Simulation summary

| Compound | Space group | Theory | Calculated Kane energy of the transition across the least direct gap [eV] |
|---|---|---|---|
| tetragonal Ga4In6Te25 | No. 82 | r2SCAN+rVV10 | 1.14 |
| cubic Sn6SiO8 | No. 216 | DFT (r2SCAN) | 0.01 |